{"compound": "β-Si3N4(0001) with NH2 and NH coverages of 6.0 and 6.0 nm⁻²", "system": "band of the antisymmetric C-H stretch of CH3 bonded to N (the higher in wavenumber of 2 such; 2 modes per cell) at the reacting site before the step N-Hf(NH2)(NMe2)2* + NH3 → N-Hf(NH2)2(NMe2)* + HNMe2 (earlier: Hf(NMe2)4 binds at N-H and loses NMe2 as HNMe2, then NH3 replaces the grafted group's NMe2 with NH2, releasing HNMe2), slab model with a cell area of 1.5 nm²", "method": "PBEsol", "⟨d⟩ of the stretching bonds [Å]": 1.105}
{"compound": "m-HfO2", "system": "Va_O–C_O complex, O sites with 4 Hf ligands, mean bond length 2.20 Å, and 3 Hf ligands, mean bond length 2.08 Å, net spin moment 0 μB when the charge is 0 and 1 μB when it is -1", "method": "HSE06", "remark": "from an extrapolated curve; such barriers missed their lab check, and real ones can be far lower", "classical electron-capture energy barrier from the crossing of the configuration-coordinate curves, initial charge 0 [eV]": 0.01}
{"compound": "monoclinic ZrO2", "space_group": "#14", "system": "point defect Tc_Zr, net charge +1, spin quantum number 1, approx. C1 local symmetry", "method": "DD-PBE0 on HSE06 geometries", "total spin population on the O atoms [electrons]": 0.38, "total spin population on the Tc atoms [electrons]": 1.59, "total spin population on the Zr atoms [electrons]": 0.03}
{"compound": "β-Ga2O3", "space_group": "#12", "system": "point defect K_Ga, charge +2, spin 2, on the Ga site with 4 O at a mean 1.84 Å, about C1 symmetry, nucleus: Ga with 6 O at 1.87 to 2.10 Å, 5.03 Å from the atom with the most spin", "method": "PBEsol on HSE06 geometries", "remark": "a lower, rearranged state exists; the ground state is unsure", "C_Q(⁶⁹Ga) [MHz]": -24.8, "spin-up minus spin-down electron count in the atom's Voronoi cell [electrons]": -0.007}
{"compound": "amorphous ternary oxide containing indium and gallium in a mole ratio of 1 to 1", "system": "O atom (bonded to 3 Ga; 1.54 Å from the defect) at interstitial H (charge -1; as a hydroxyl; nearest metals Ga at 2.3 Å, Ga at 2.6 Å, In at 2.6 Å, Ga at 2.7 Å and In at 2.7 Å)", "method": "LAK on r2SCAN geometries", "remark": "such values missed their lab check; a learned potential made the glass; metals trap two of the electrons, and in HSE06 such forms are almost never as stable as charge +1; includes a lasting rearrangement of the glass", "¹⁷O QCC (C_Q) [MHz]": 4.37}
{"compound": "wurtzite BeO", "space_group": "P63mc", "system": "Se on O's site", "method": "r2SCAN with HSE06 band edges", "remark": "a further charge may be stable; the carriers may be the host's own", "lower limit of the stable charge states [e]": -2}
{"compound": "Si", "system": "Te_Si–Te_Si complex, charge +1, spin 1/2, about C3v symmetry, nucleus: Si with 3 Si at 2.33 to 2.34 Å and 1 Te at 2.57 Å, with the most spin, mean of 3 alike", "method": "PBEsol on HSE06 geometries", "remark": "probably depends on the cell's size; the isotropic part lacks core polarization", "A_iso(²⁹Si) [MHz]": -6.77, "anisotropic HF interaction constant b for ²⁹Si (defined by A∥ = a + 2b) [MHz]": -7.19}
{"compound": "Ru-Al compound RuAl", "space_group": "#221", "system": "randomly distributed substitutional Ga on Al sites, 6.1 defects per 100 lattice sites, i.e. 12% of the Al sublattice", "method": "PBEsol", "DOS at E_F [states/(eV atom)]": 0.78}
{"compound": "an In dangling bond (backed by two P and one O) with added OH near the interface of HfO2 on In-terminated InP(001)", "system": "1.0 Å into the InP from interface 2, the lower cation-terminated (001) face of InP against HfO2", "method": "r²SCAN", "remark": "one site in one model; shallow levels aren't counted; a lower structure may be missing; the passivant also bonds to other atoms; its depth differs with its charge", "stable charge state for E_F from E_V to E_C in InP [e]": 0.00}
{"compound": "Ta2N", "space_group": "P-31m", "system": "Zn migration by the interstitial mechanism", "method": "RPBE on r2SCAN geometries", "remark": "not checked against measurements", "activation energy for migration within the (001) plane [eV]": 1.36, "E_m (3D) [eV]": 2.66, "solution energy at the highest saddle point, relative to bulk Zn [eV]": 6.91, "relative energy of the true interstitial configuration, referenced to the most stable configuration with the atom on a host site [eV]": 0.01, "migration barrier for purely interstitial diffusion, without occupying a host lattice site [eV]": 1.35}
{"compound": "ordered In0.25Al0.75P", "space_group": "#215", "system": "point defect W_Al, atomically ordered alloy", "method": "r²SCAN", "remark": "the spin is unsure", "number of unpaired electrons in the +2 charge state": 1, "number of unpaired electrons in the +1 charge state": 2, "on-site magnetic moment of W in the +2 charge state, integrated over the PAW sphere [μ_B]": 0.84, "on-site magnetic moment of W in the +1 charge state, integrated over the PAW sphere [μ_B]": 1.50}
{"compound": "aluminum arsenide AlAs", "system": "Be_Al–Be_Al complex, minimum-energy configuration at every charge state", "method": "HSE06", "remark": "not checked against measurements", "relaxation volume of the defect with charge -1, electron chemical potential at the VBM [Å^3]": -20.8, "Ω_rel for q = -1 with E_F at the conduction-band minimum [Å^3]": -17.3, "min. slope of formation energy vs. (001) biaxial tensile strain across orientational variants of the defect, q = -1, E_F = VBM [meV/%]": 96, "maximum dE_f/dε over defect orientations for biaxial tensile strain in the (001) plane, q = -1, E_F at the VBM [meV/%]": 116, "lowest slope of formation energy vs. tensile strain among defect orientations, uniaxial stress along [110], charge -1, Fermi level at the valence band maximum [meV/%]": 34, "upper limit over orientations of the formation energy vs. tensile strain slope, uniaxial stress along [110], charge -1, Fermi energy at the valence band edge [meV/%]": 77}
{"compound": "amorphous ternary oxide containing gallium and zinc in a mole ratio of 5 to 1", "system": "O atom (bonded to 2 Ga and 1 Zn; 2.61 Å from the defect) at two interstitial H from a split H2 (charge 0; as one H on metal and a hydroxyl; the metals nearest to either H are Ga at 1.6 Å, Ga at 2.4 Å, Ga at 2.5 Å, Zn at 2.8 Å and Ga at 3.0 Å)", "method": "HSE06 on r2SCAN geometries", "remark": "such values missed their lab check; a learned potential made the glass", "¹⁷O QCC (C_Q) [MHz]": 3.88}
{"compound": "aqueous-phase Sn–O bond scission by HF + H3O⁺ in the SnO2 model cluster SnF3-OSn(OH)3", "system": "1 M pre-complexed etchant, +3 explicit H2O, new metal-ligand bond forms first", "method": "PBE0-D3(BJ)/SMD//B3LYP-D4", "remark": "this method missed its lab check; includes the metal's uptake of water; the metal may hold too few waters; forms with a further bridge, which can be much lower, were left out", "Gibbs free energy of association of the separated reactants into the reactant complex at 25 °C [kJ/mol]": -146.2, "activation free energy ΔG‡ from the isolated reactants to TS1 at 25 °C (H transfer with formation of the Sn-F bond) [kJ/mol]": -83.1, "ΔG of the intermediate vs. separated reactants (bond intact, new ligand other than H2O on the metal, 25 °C) [kJ/mol]": -169.4, "G(TS2) − G(separated reactants) for the Sn–O bond-breaking step at 25 °C [kJ/mol]": -100.7}
{"compound": "Si2H6* → SiH3SiH2* + H* on F-precovered, Si-terminated tetragonal WSi2(112) (16.9 F/nm²)", "system": "periodic surface cell of 1.24 square nanometres", "method": "r2SCAN+rVV10//rev-vdW-DF2", "remark": "not checked against measurements; the surface itself rearranges; the layer rearranges into a lower form than its reference; the layer has a lower arrangement that the search missed; may include a further rebuilding of the surface", "reaction energy at infinite separation of the adsorbed species [eV]": 0.19}
{"compound": "C1 N4 Si2", "space_group": "#41", "system": "point defect Ar_i", "method": "DD-RSH-CAM", "remark": "the carriers may be the host's own; a lower state may be missing; a charge may not be stable; this method missed its lab check", "(−2/0) transition level above the valence band [eV]": 5.84, "(−2/0) transition level below the conduction band [eV]": 1.62, "(−4/−2) transition level above the valence band [eV]": 6.63, "(−4/−2) transition level below the conduction band [eV]": 0.83}